{"compound": "dissociation of adsorbed O2 into 2 O adatoms on Ir(211) at an acetylacetonate coverage of 1.6 nm⁻²", "system": "1.82 nm² cell, acac: acetylacetonate", "method": "r2SCAN+rVV10//rev-vdW-DF2", "remark": "the same calculation in rev-vdW-DF2 missed its lab check on clean surfaces' barriers; the layer has a lower arrangement that the search missed; the search may have missed a lower arrangement of the layer; no saddle was found on the path; the clean surface's cell may differ in width", "highest energy along the proposed pathway minus the clean-surface value, both relative to the gas phase [eV]": 0.07}
{"compound": "SiHCl3* → SiHCl2* + Cl* on Mo-precovered, Si-terminated tetragonal MoSi2(112) (19.4 Mo/nm²)", "system": "1.24 nm² of surface per periodic cell", "method": "RPBE//rev-vdW-DF2", "remark": "no saddle was found on the path; it binds differently on the clean surface; further bonds break past the saddle", "highest energy along the proposed pathway minus the clean-surface value, both relative to the gas phase [eV]": -0.74}
{"compound": "the reaction MoBr4* → MoBr3* + Br* on Mo(110) precovered with 10.7 Si per nm²", "system": "1.12 nm² cell", "method": "optB88-vdW//rev-vdW-DF2", "remark": "the same calculation in rev-vdW-DF2 missed its lab check on clean surfaces' barriers; the clean surface's value is doubtful; no saddle was found on the path", "highest energy along the proposed pathway minus the clean-surface value, both relative to the gas phase [eV]": 3.88}